First-principles data

Q: What does DFT (PBEsol) give for Ti4PAsBiSb (space group P2/m, No. 10) (+1.5% (001) biaxial strain)?
A: The density of states within about 0.2 eV of the Fermi level is 0.630 states/eV per atom, the energy relative to the unstrained cell is 3.863 meV/atom and the mean in-plane stress, positive in tension is 2.217 GPa.

Q: What does rVV10 give for Y2H2SeS3 (space group Pm, No. 6) (+1.5% [010] uniaxial strain, lateral dimensions fixed)?
A: The energy relative to the unstrained cell is 1.174 meV/atom and the uniaxial stress, positive in tension is 1.115 GPa.

Q: What does GAM give for ZrTaNb4N6 (space group P-6m2, No. 187)?
A: The density of states within about 0.4 eV of the Fermi level is 0.270 states/eV per atom.

Task: estimate the DFT (PBEsol) result for Ag3SbSe3 (space group R3c, No. 161).
Answer: volume 23.2 Å³/atom